1. TaN (tantalum nitride) (Fm-3m), unsupported 1.76-nm-thick nanosheet with (100) faces, made, 8 atomic layers: r2SCAN relaxed interlayer spacing (layers 1 and 2 from the top) 2.247 Å, relaxed interlayer spacing (layers 2 and 3 from the top) 2.258 Å, relaxed interlayer spacing (layers 3 and 4 from the top) 2.268 Å